Computed values

Al2AsN (space group Cm) (+1% biaxial strain in the (010) plane) was studied in r²SCAN, where its atomic volume equals 16 A^3/atom.

Within MACE-MPA-0 (machine-learned potential), Hf₂Ag intermetallic (space group I4/mmm) (pressure: 3 GPa) (remark: without LO-TO splitting) is found to have a highest optical phonon frequency at Γ of 156 cm-1.